{"formula": "missing Si atom near the interface of SiO2 on the polar faces of 4H-SiC", "case": "SiO2 on carbon-face (000-1) 4H-SiC, site in the SiC 3.8 Å away from interface 2, with 4 nearest-neighbour C", "xc": "HISS", "remark": "one site in one model; a metastable level in HSE06; the defect moves or rebonds away from this site; the same calculation in HSE06 missed its lab check", "transition level above valence band of 4H-SiC (+1/-1) [eV]": 2.15}